DFT results

When the strontium ruthenium silicide SrRu2Si2 (space group I4/mmm, tetragonal) is calculated with PET-OMAD-S (machine-learned potential), the bulk modulus is 94 GPa.

We ran GGA-PBEsol on the lanthanum zinc platinum oxide La2ZnPtO6 (space group R-3, rhombohedral) (remark: without LO-TO splitting) and found that its highest zone-center phonon is 650 cm⁻¹.